Cs$_4$SnPb$_3$Sb$_4$ (P3m1) by PBEsol → incompressibility 21 GPa
Rb$_2$SrCd$_2$O$_4$ (C2/m) by PBEsol (remark: without LO-TO splitting) → ω$_{max}$(Γ) 488 cm^-1
LiScAuTl (F-43m) by r2SCANh → computed E$_g$ (direct) 1.410 eV
SrIn$_5$ (P6/mmm) by r2SCAN (remark: without LO-TO splitting) → ω$_{max}$(Γ) 126 cm^-1
Ti3In (I4/mmm) by PBEsol (remark: doubtful) → ρλ along the c-axis 38.64 10⁻¹⁶ Ω m²
Ba3Be3As2PH3 (R3) by r2SCAN → D$_{calc}$ 4.748 g cm⁻³, mean nearest-neighbor separation 1.945 Å, lattice parameter a 7.088 Å, length of lattice vector c 15.02 Å, average distance d$_{avg}$ from P to the 3 nearest atoms 2.324 Å, average distance d$_{avg}$ from As to the 3 nearest atoms 2.438 Å
CsRbLi$_2$Sn$_2$S$_4$ (Cm) by r2SCAN → harmonic average of the effective mass of holes over crystal directions 1.398 m_e, G$_H$ 8.44 GPa, Young's modulus (Voigt–Reuss–Hill average) 21.55 GPa, Voigt-Reuss-Hill Poisson ratio ν$_{VRH}$ 0.278, longitudinal acoustic velocity (polycrystalline average) 2.801 km/s
LaAuSi (I-4m2) by vdW-DF2 → electronic density of states near the Fermi level (within about 0.2 eV) 0.708 states/eV per atom
Zr2Se (P-3m1) by HSE06 → electronic density of states near the Fermi level (within about 0.2 eV) 0.263 states/eV per atom, Fermi velocity averaged over the Fermi surface 3.800 10⁵ m/s
NaLiCo$_2$O$_4$ (R-3m), superlattice, 1/1 stacking by r2SCAN (remark: doubtful: two programs disagree under PBEsol) → phonon thermal conductivity along the c-axis at room temperature 7.107 W m⁻¹ K⁻¹
CdSe (R3m), -3% uniaxial strain along [1-100] by Stillinger-Weber (force field) → lowest q = 0 optical phonon frequency ν$_{opt}$ (minus sign if imaginary) 40.70 cm^-1
CsNaS2 (Imm2) by rMS-RPBEl → computed E$_g$ (direct) 2.420 eV
Hf$_2$GaP (P6$_3$/mmc) by LAK → electronic density of states near the Fermi level (within about 0.2 eV) 0.339 states/eV per atom
SnVGe2 (Pmc21), on the lattice of SnSiGe2 by PBEsol → electronic density of states near the Fermi level (within about 0.2 eV) 0.867 states/eV per atom, spin polarisation near the Fermi level 24.79 %, max. atomic spin moment m$_s$ 0.910 μB
ScGeS (P4/nmm) by r2SCAN → computed band-gap energy 0.00 eV
BaPb$_5$Sr$_2$Ta$_4$O$_{18}$ (P-6) by HSE06 → D$_{calc}$ 8.103 g cm⁻³, mean nearest-neighbor separation 2.112 Å, lattice parameter a 5.941 Å, length of lattice vector c 15.83 Å, average distance d$_{avg}$ from Ba to the 6 nearest atoms 2.841 Å, average distance d$_{avg}$ from Pb to the 6 nearest atoms 2.623 Å
ReIn (P6/mmm) by r2SCAN (remark: without LO-TO splitting) → ω$_{max}$(Γ) 246 cm^-1
Mg$_2$RuGa (P6$_3$/mmc) by r2SCAN → cell volume per atom 17.5 Å³ per atom
NbSe$_2$ (niobium diselenide) (C2/m) by r2SCAN+D3(BJ) → electronic density of states near the Fermi level (within about 0.4 eV) 0.532 states/eV per atom, highest Γ-point phonon frequency of the simulation cell 310.3 cm^-1
Li$_2$ZnSiS$_4$ (I-42m) by vdW-DF2 → C$_{13}$ 31.15 GPa, C$_{33}$ 63.78 GPa, C$_{44}$ 26.57 GPa, Voigt-Reuss-Hill Poisson ratio ν$_{VRH}$ 0.276, longitudinal acoustic velocity (polycrystalline average) 5.649 km/s, isotropic aggregate V$_S$ 3.142 km/s
L12 MnPd$_3$ (Pm-3m) by revTPSS → magnetic moment 1.16 Bohr magnetons per atom
In2Si2S3O3 (P1), -1% uniaxial strain along [001] by HSE06 → computed band-gap energy 2.64 eV
Ta2MoLi (P4/mmm) by optB88-vdW → electronic density of states near the Fermi level (within about 0.2 eV) 0.783 states/eV per atom, Fermi velocity averaged over the Fermi surface 3.812 10⁵ m/s
RbMgSbI6 (P312) by r2SCAN-L (remark: doubtful) → harmonic average of the effective mass of holes over crystal directions 3.997 m_e